First-principles data

| Formula | System | Method | Remark | Result |
|---|---|---|---|---|
| one He atom on free-standing monolayer 1H-WS2 with a vacancy of one W and three of its S neighbours (cut from the upper face) | at the transition state for permeation | r2SCAN+rVV10 | the defect has reconstructed, with an atom moved to another site | highest harmonic wavenumber of the guest with the sheet frozen 702 cm^-1; wavenumber of the guest's 2nd highest vibration in the harmonic approximation (sheet immobilised) 493 cm^-1; magnitude of the imaginary frequency along the path for a fixed sheet 286 cm^-1 |
| one Si atom on freestanding h-BN monolayer with a 4-atom nanopore (one B and its 3 nearest neighbours missing) | at the transition state for permeation | r2SCAN+rVV10 | bonds of the sheet break open; within the noise | 3rd highest harmonic wavenumber of the guest with the sheet frozen 81 cm^-1 |
| one N atom on suspended single-layer hexagonal BN containing a one-ring (six-atom) vacancy with 6 edge atoms each passivated by a single H | at the transition state for permeation | r2SCAN+rVV10 | changing places with one of the sheet's atoms may be far easier | highest harmonic wavenumber of the guest with the sheet frozen 236 cm^-1; wavenumber of the guest's 2nd highest vibration in the harmonic approximation (sheet immobilised) 215 cm^-1; 3rd highest guest frequency from a partial Hessian with the sheet frozen, negative if imaginary -167 cm^-1 |
| single Se atom on free-standing 1L h-BN with a 21.8° 5–7 tilt grain boundary and N–N bonds | as landed from above on the face-asymmetric relaxed defect (upper side defined) | r2SCAN+rVV10 | - | highest harmonic wavenumber of the guest with the sheet frozen 316 cm^-1; wavenumber of the guest's 2nd highest vibration in the harmonic approximation (sheet immobilised) 272 cm^-1; 3rd highest harmonic wavenumber of the guest with the sheet frozen 139 cm^-1 |
| one C atom on free-standing pristine graphene | at the transition state for passing through | r2SCAN+rVV10 | bonds of the sheet break open; changing places with one of the sheet's atoms may be far easier; changing places with one of the sheet's atoms is probably far easier | highest harmonic wavenumber of the guest with the sheet frozen 1586 cm^-1; wavenumber of the guest's 2nd highest vibration in the harmonic approximation (sheet immobilised) 537 cm^-1; 3rd highest harmonic wavenumber of the guest with the sheet frozen 253 cm^-1 |